Calculated properties

Compound & Space group & Case & Method & Remark & Result \\
\hline
amorphous SiO2 with 4.1 OH per nm² & - & W atom (in F4W; bonded to 4 F, and to 2 O of the surface) of the adsorbed product of the step O-H* + O-WF5* → (O)2WF4* + HF (earlier: WF6 binds at O-H and loses F as HF), coverage 0.69 per nm² & r²SCAN+rVV10 & one small patch, and a learned potential made the glass; the surface is metastable, as it has a lower form; the product may have lower forms & smallest bond length d(W–F) 1.84 Å; d_max(W–F) 1.89 Å; shortest W–O bond length to the surface 1.87 Å; length of the longest bond from tungsten to surface oxygen 1.88 Å; Δz above the uppermost heavy atom of the adsorbate-free surface -0.1 Å \\
ScAl7N8 & Cm & interstitial Si, an ordered alloy & DD-RSH-CAM & this charge state isn't settled & minimum Si–N interatomic distance in charge state +2 1.71 Å; minimum Si–N interatomic distance in charge state -1 1.72 Å; minimum Si–N interatomic distance in charge state -2 1.81 Å \\
bixbyite In2O3 & - & interstitial O (O_{i}), charge +1, spin 1/2, about C1 symmetry, nucleus: In with 6 O at 2.12 to 2.24 Å, 4.62 Å from the atom with the most spin & DD-PBE0 on HSE06 geometries & - & CQ(¹¹⁵In) 144 MHz; net spin within the atom's Voronoi cell 0.000 electrons \\
(110) surface of fcc copper covered by an ordered hydrogen overlayer of one atom per primitive surface cell & - & minimal surface repeat unit & PBEsol + Boltzmann transport & the same calculation in r2SCAN missed its lab check; the layer's order was imposed; the layer has no moiré or disorder to scatter from & 1 - p (0 for a specular surface) 0.575; ⟨Δρ·d⟩ per surface, average over current directions, thick film 7.53 μΩ cm nm; resistivity increase due to surface scattering times film thickness, per surface, for thick films carrying current along [1-10] 5.15 μΩ cm nm; resistivity increase due to surface scattering times film thickness, per surface, for thick films carrying current along [001] 9.91 μΩ cm nm \\
α-Al2O3 & R-3c, No. 167 & complex of a substitutional C impurity at the O site and a substitutional C impurity at the O site (CO–CO), charge +2, C1 symmetry, atom: the other of the defect's two C, with 1 C and 2 Al as neighbours & r2SCAN & - & on-site force constant along the stiffest axis (all other atoms fixed) 78.5 eV/Å²; self-force constant along the middle principal axis with the rest of the lattice frozen 11.8 eV/Å²; smallest eigenvalue of the on-site force-constant matrix with all other atoms held fixed 5.88 eV/Å² \\
Li2Pt & P6/mmm & r2SCAN structure & PBEsol + Boltzmann transport with a constant mean free path & the same calculation in r2SCAN missed its lab check; the lattice has imaginary phonons at 295 K in one or more functionals; so anisotropic that a polycrystal's value can lie far from the mean & apparent charge-carrier density from the modulus of the mean Hall constant at 295 K 2.17 ×10²² cm⁻³; ratio of Hall mobility to mean free path (in nm) at 295 K 2.18 cm² V⁻¹ s⁻¹ \\
bare Mo(110) & - & ordered monolayer of the phosphonic acid C12H11O3P (R-PO(OH)2 → RPO3H* + ½ H2, R = biphenyl-4-yl), 4.09 molecules per nm², 2 per cell & BEEF-vdW on rev-vdW-DF2 geometries & this kind of calculation missed its lab check; such changes were mostly too negative & WF shift vs. uncoated substrate -2.28 eV \\
CH3CCH adsorbed on Ru(10-15) & - & - & optB88-vdW//rev-vdW-DF2 & the same calculation in rev-vdW-DF2 missed its lab check & ΔE_ads (negative for stable adsorption) -3.03 eV; reaction energy of formation from gaseous CH4 and gaseous H2 1.74 eV \\
isolated system of one neutral magnesium atom and one neutral sulfur atom & - & lowest electronic state found, classical scattering, repulsive part of the potential, vs. center-of-mass energy & scalar-relativistic MP2 & not checked against measurements & transport cross-section σtr at E = 100 eV 2.67 Å²; transport cross-section σtr at E = 300 eV 1.43 Å²; transport cross-section σtr at E = 1000 eV 0.663 Å²; transport cross-section σtr at E = 3000 eV 0.263 Å² \\
zinc blende Al0.67Sc0.33N doped with 33.3% Ga on the cation sites & - & 0 GPa, Sc16Al16Ga16N48 quasirandom supercell, single configuration & r²SCAN+rVV10 & not checked against measurements & energy difference from the wurtzite phase, E − E_wurtzite 77.8 meV per formula unit \\
CF2 adsorbed at the bare (100) facet of MgO & - & coverage 0.71 × 10¹⁴ cm⁻², molecular state & rev-vdW-DF2//r²SCAN+rVV10 & not checked against measurements; at best metastable, as a reacted form is lower in r2SCAN+rVV10 & binding energy to the surface (negative if bound) -1.47 eV \\
HfO2 & P21/c & baddeleyite structure, axes a < b < c, β = 100°, in uniaxial strain normal to (100), lateral lattice held & RPBE & past the peak, where the crystal may have given way & true stress σ at a tensile strain of 8.2% 10.4 GPa \\
GeO2/Ge(001) interface with a nearby oxygen vacancy & - & 0.6 Å into the amorphous GeO2 from interface 1, total charge 0, reaction: Ge-Ge + HF → Ge-F + H-Ge & r²SCAN+rVV10 & one path at one site in one model; the bonds that change differ from those named; may include a change elsewhere in the stack; not checked against measurements & IS energy referenced to the separated reactants, neutral site and gas-phase HF -0.61 eV; ΔETS vs. neutral site + HF(g) 0.34 eV \\
clean tungsten (110) surface & - & reaction Hf(OtBu)4 → Hf(OtBu)3* + OtBu* (Hf(OtBu)4 = tetrakis(tert-butoxo)hafnium) at a full inhibitor layer of 3-hexyne (bound by hexyne → C6H9* + ½ H2; 3.4 per nm²), less one molecule per cell,, surface cell area 1.48 nm², p = 10 Pa & transition-state theory on rev-vdW-DF2//r²SCAN+rVV10 & not checked against measurements; its electronic state is in doubt; with estimated vibrations & common logarithm of the forward reaction rate coefficient (per second, from the adsorbed state) at 250 °C -16.0 \\
dissociative electron ionisation of isolated CoF(CO)2 (products: CoF(CO), CO⁺, 2 e⁻) & - & - & ωB97M-V//ωB97X-D3(BJ) & not checked against measurements & thermochemical reaction threshold ΔE(0 K) 14.97 eV \\
otherwise H-covered Si(001)-2×1 & - & reaction SiH2Cl2(g) → SiHCl2* + H* (dissociative adsorption) at neighbouring atoms of two dimers in one row (bare Si and bare Si), 2.36 nm² cell & transition-state theory on RPBE//r²SCAN+rVV10 & r2SCAN+rVV10 missed its lab check on barriers; a barrierless path may exist & log10 of the rate in s⁻¹ per unoccupied site for gas-phase reactant at 1 Torr crossing the barrier at 400 °C 0.2; log10 of the rate in s⁻¹ per unoccupied site for gas-phase reactant at 1 Torr crossing the barrier at 600 °C 0.7; log10 of the rate in s⁻¹ per unoccupied site for gas-phase reactant at 1 Torr crossing the barrier at 800 °C 1.0; log10 of the rate in s⁻¹ per unoccupied site for gas-phase reactant at 1 Torr crossing the barrier at 1000 °C 1.3 \\